Computed values

Calculations on the recoil ejection of Ga from the surface of reconstructed amorphous InGaZnO$_4$ with OH (kick along the outward normal to the Ga atom, which has 4 Ga-O bonds to the surface and lies 1.74 Å below the highest atom, 1.16 nm² cell at 0 K, one trajectory after a recoil of 16.41 eV) with r²SCAN molecular dynamics (remark: a learned potential made the glass) yield a local moment μ_Ga (within atomic spheres, t = 8.04 fs) of 0.00 Bohr magnetons, a local moment μ_Ga (within atomic spheres, t = 16.53 fs) of 0.00 Bohr magnetons, a local moment μ_Ga (within atomic spheres, t = 24.02 fs) of 0.00 Bohr magnetons, a local moment μ_Ga (within atomic spheres, t = 34.52 fs) of 0.32 Bohr magnetons, a local moment μ_Ga (within atomic spheres, t = 45.02 fs) of 0.04 Bohr magnetons and a local moment μ_Ga (within atomic spheres, t = 57.02 fs) of 0.01 Bohr magnetons. With PBEsol on rescaled r²SCAN geometries, we obtain for the V_Ir–I complex in IrO$_2$ (iridium oxide) [P4$_2$/mnm] (I next to 6 O, including the vacancy's formation, I taken from HI with release of H2, removed Ir referred to the pure element) (remark: not checked against measurements) an E$_{sol}$ (no ZPE) of 3.32 eV and a solution energy including r2SCAN zero-point energy of 3.34 eV. Calculations on the reaction Si-O + H2 → Si-H + H-O of one molecule with one Si-O bond in amorphous Zn2SiO4 (at one 1.6 Å bond picked for a low transition state, with the attacked Si bonded to 4 O, and the leaving O to 1 Si and 1 Zn at an angle of 109° to the bond) with rev-vdW-DF2 on r²SCAN+rVV10 geometries (remark: barely checked against measurements; a learned potential made the glass; probably about 0.2 eV too low, to judge by coupled cluster on molecules; the search is unsure in glasses with a metal; reducing the cations instead may be far more favourable; the highest of 2 saddles; includes the molecule's move from another atom, where it may react more easily; a higher saddle may lie on the way) yield an energy barrier relative to the most stable pre-reaction complex at the bond of 0.95 eV. Calculations on the etch step (*O)3Si(OH) + HF(g) + NH3(g) → (*O)2SiF(OH) + *OH + NH3(g) (HF breaking the Si-O back bond, with NH3 as the proton's relay) on amorphous SiO2 with 1.4 free OH per nm² (at the Si that starts bonded to O at 1.62, O at 1.63, O at 1.65 and O at 1.66 Å, whose 1.66 Å bond breaks, 1.45 nm² cell) with HSE06-D3(BJ)//r²SCAN+rVV10 with a ωB97M-V cluster correction (remark: r2SCAN+rVV10 missed its lab check on barriers; a higher saddle may lie on the way; one patch of a glass that a learned potential made; one site of one small amorphous model; the saddle covers only a later part of the step; the saddle covers only part of the step; the saddle may be that of another motion; the surface is metastable, as it has a lower form) yield a reverse barrier from the adsorbed products of 1.27 eV. Calculations on a Ti atom occupying an Al lattice site complexed with an Y atom occupying an Al lattice site in w-aluminum nitride (charge -1, spin 1, about Cs symmetry, nucleus: Y with 5 N at 2.12 to 2.80 Å, part of the defect, 3.11 Å from the atom with the most spin) with DD-PBE0 on HSE06 geometries (remark: hardly checked against measurements for such a metal; the isotropic part lacks core polarization) yield an A$_{iso}$(⁸⁹Y) of 1.32 MHz and an axial component b of the ⁸⁹Y hyperfine tensor (where A∥ = a + 2b) of -0.44 MHz. With LAK on r²SCAN geometries, we obtain for a Ga atom (with a share of the trapped electrons; neighbours O at 1.89, 1.89 and 1.92 Å; nearest metal Ga at 2.51 Å; 1.46 Å from the defect) at an O vacancy (charge 0; the missing O was bonded to 2 Ga and 1 Zn; nearest metals Ga at 1.5 Å, Ga at 1.6 Å, Zn at 3.3 Å, Ga at 3.3 Å and Ga at 3.5 Å) in a-GaZnO (Ga:Zn = 2:1) (remark: such values missed their lab check; a learned potential made the glass) a quadrupole interaction constant C_Q of the ⁷¹Ga nucleus of -20.7 MHz and a η (EFG) of 0.70. With PBEsol (partly with r²SCAN force constants) + T-matrix and Boltzmann transport, we obtain for a Ru atom occupying an In lattice site in cubic indium oxide (S6-symmetric In site, charge +2, 3 unpaired electrons, no free-carrier scattering, 1e20 defects/cm³, 300 K, relaxation-time approximation) (remark: the same calculation in r2SCAN missed its lab check on dopants that give free carriers; the defect's scattering is probably a little low; leaves out scattering by the defect's spin or reorientation; the change in the bonds probably reaches beyond the atoms calculated) an upper cutoff frequency for 50% of the cumulative phonon thermal conductivity of 1.4 THz and a phonon mean free path Λ corresponding to a normalized cumulative thermal conductivity of 50% of 130 nm. With HSE06, we obtain for a Mn atom occupying a Zr lattice site in baddeleyite (zirconia) (net spin 4 μB at charge -1 and 5 μB at charge -2) (remark: the host also self-traps holes; such energies were too low in their lab check) a photon energy of vertical emission on hole capture at charge -2, if radiative of 1.32 eV and a vertical photoionisation energy for hole release from charge state -1 of 4.38 eV. Calculations on the elementary step MoOCl$_4$* → MoOCl$_3$* + Cl* on the Si termination of tetragonal MoSi$_2$(112) at 5.6 nm⁻² I precoverage (1.24 nm² cell) with optB88-vdW//rev-vdW-DF2 (remark: the same calculation in rev-vdW-DF2 missed its lab check on clean surfaces' barriers; the surface itself rearranges; the layer rearranges into a higher form than its reference, and a lower one may exist; the search may have missed a lower arrangement of the layer) yield a barrier height from the adsorbed reactant to the transition state of 0.26 eV. With HSE06 on r²SCAN geometries, we obtain for an O atom (bonded to 3 Ga at 1.84 to 1.96 Å) in non-crystalline Ga$_2$O$_3$ (defect-free, quenched sample 7) (remark: such values missed their lab check; a learned potential made the glass) a ¹⁷O C_Q of 6.28 MHz. Calculations on a Pd atom occupying a Ge lattice site in Ge$_4$SeS$_3$ [P$\bar{1}$] (an ordered alloy, on the 2i site with 2 S + 1 Se neighbours at a mean 2.48 Å, in the growth that favours it most, with chemical potentials relative to the elements of -0.94 eV for Pd and 0 eV for Ge) with r²SCAN+rVV10 with HSE06 band edges (remark: the defect may not keep this charge in a larger cell; not checked against measurements) yield a defect formation energy at the valence band maximum (q = +1) of 1.65 eV. Calculations on the band of the Zn-O stretch of O bonded to Mo and Zn (mixed with the Zn-O stretch of O bonded to Mo and three Zn; one mode per cell) at the reacting site after the step MoO2Cl2 → MoO2Cl* + Cl* on clean wurtzite ZnO(10$\bar{1}$0) (1.3 nm² cell) with rev-vdW-DF2 (remark: such values missed their lab check in r2SCAN+rVV10; the product may have lower forms) yield a ν̃_harm of 441 cm^-1. Calculations on a La atom occupying a Hf lattice site complexed with a Zr atom occupying a Hf lattice site in monoclinic hafnium oxide [P2$_1$/c] (charge +1, spin 1, about C1 symmetry, nucleus: Zr with 7 O at 2.05 to 2.20 Å, part of the defect, 2.05 Å from the atom with the most spin) with HSE06 (remark: the isotropic part is numerically unsure by about 3 MHz; the isotropic part lacks core polarization) yield a smallest-magnitude principal value of the ⁹¹Zr hyperfine tensor of 5.96 MHz, a ⁹¹Zr hyperfine interaction tensor eigenvalue of second-largest magnitude of 7.01 MHz and a ⁹¹Zr principal hyperfine coupling constant of largest magnitude of 7.11 MHz. With G0W0@ωB97X-D3(BJ)//ωB97X-D3(BJ), we obtain for gaseous TiH(iPr)3 (name: hydridotriisopropyltitanium) (remark: not checked against measurements) an electron binding energy of occupied level 1, numbered downward from the highest with degenerate levels taken together of 8.6 eV, an electron binding energy of occupied level 2, numbered downward from the highest with degenerate levels taken together of 8.6 eV, an electron binding energy of occupied level 3, numbered downward from the highest with degenerate levels taken together of 9.9 eV, an electron binding energy of occupied level 4, numbered downward from the highest with degenerate levels taken together of 12.0 eV, an electron binding energy of occupied level 5, numbered downward from the highest with degenerate levels taken together of 12.3 eV and an electron binding energy of occupied level 6, numbered downward from the highest with degenerate levels taken together of 13.6 eV. Calculations on Si–Si bond scission in Si(OH)$_3$-Si(OH)$_3$ (Si cluster model) by aqueous HF$_2$⁻ (3 further explicit waters, etchant at 1 mol/L, associative path) with LC-ωPBE-D3(BJ)/SMD//B3LYP-D4 (remark: this method missed its lab check) yield a Gibbs free energy of activation ΔG‡ at 25 °C for the greatest climb from the reactants or any previously reached minimum of 93.8 kJ/mol and a common logarithm of the transition-state theory (TST) rate per bond per second in 1 molar etchant at 25 °C of -3.6. Calculations on an O atom (bonded to 2 Ga and 1 Zn; 3.12 Å from the defect) at an O vacancy (charge 0; the missing O was bonded to 1 Ga and 2 Zn; nearest metals Ga at 1.5 Å, Zn at 1.6 Å, Zn at 2.5 Å, Ga at 3.2 Å and Ga at 3.5 Å) in a-GaZnO (Ga:Zn = 5:1) with HSE06 on r²SCAN geometries (remark: such values missed their lab check; a learned potential made the glass) yield a ¹⁷O C_Q of 4.42 MHz. Calculations on a single Mo adatom at a close-packed step of Al(100) with r²SCAN+rVV10 (remark: a lower site may have been missed; the adatom is metastable, as it's lower once it enters or rearranges the surface; functionals disagree on its spin) yield a d$_{NN}$(Al) at the step foot of 2.53 Å and an unsigned Hirshfeld atomic spin moment at the foot of the step of 1.77 Bohr magnetons. Calculations on intergranular diffusion of Al along the Σ5 (001) twist grain boundary of fcc Ir with RPBE (remark: the same calculation in r2SCAN missed its lab check) yield a segregation energy referenced to the solute's lowest-energy site in bulk Ir (negative values favor segregation) of -0.21 eV. Calculations on the product complex of the gas-phase ligand exchange Hf(N(CH3)2)4 + SiH(CH3)3 → HfH(N(CH3)2)3 + Si(CH3)3(N(CH3)2) (singlet) with PBE0-D3(BJ)//ωB97X-D3(BJ) (remark: not checked against measurements) yield an enthalpy at 298 K with respect to the infinitely separated reactants of 2.0 kJ/mol. Calculations on the band of the Mo-Cl stretch of Cl bonded to Mo (one mode per cell) at the reacting site after the step MoO2Cl2 → MoO2Cl* + Cl* on bare Ge(100), with buckled dimers (p(2×2)) (1.3 nm² cell) with rev-vdW-DF2 (remark: the product may have lower forms) yield a mean bond distance of the stretching bonds of 2.273 Å. Calculations on an ordered monolayer of the carboxylic acid C12H25NO2 (R-COOH → RCOO* + ½ H2, R = 11-aminoundecyl) on (111) face of bare rhodium (4.6 molecules per nm², 2 per cell) with rev-vdW-DF2 (remark: this kind of calculation missed its lab check; such tilts were far too large) yield an average inclination of the tails to the substrate normal of 37.5 deg. With rev-vdW-DF2//r²SCAN+rVV10, we obtain for the reaction Sn(N2H4)* + N2H4(g) → Sn(N2H4)2* at a top Sn atom (originally bonded to 5 O and 1 F) on fluorinated rutile SnO2(110), with 9.3 F per nm² (1.29 nm² cell) (remark: not checked against measurements; a state may be metastable; sensitive to the slab's thickness) a reaction energy of the ligand uptake step of -0.10 eV. With HSE06 on r²SCAN geometries, we obtain for C-site W impurity at the 90-degree Shockley partial dislocation in C (carbon) [Fd$\bar{3}$m] (Burgers vector 1/6⟨112⟩, line along ⟨110⟩, glide plane (111), core structure: glide set, with the double-period reconstruction, one defect per 10.1 Å of line) (remark: not checked against measurements) a charge transition level ε(+1/0) in the bulk, relative to the VBM of 1.29 eV and a charge transition level ε(0/-1) in the bulk, relative to the VBM of 4.28 eV. Calculations on substitutional N on an O site with added F near the amorphous Al$_2$O$_3$/amorphous InGaZnO$_4$ interface (6.5 Å into the amorphous InGaZnO4 from interface 1) with HISS (remark: one site in one model; includes a wider rearrangement of the stack; its depth differs with its charge; an unsure charge correction; not checked against measurements) yield a binding energy of F relative to a free F atom (positive if bound), charge state +4 before and after binding of 4.30 eV.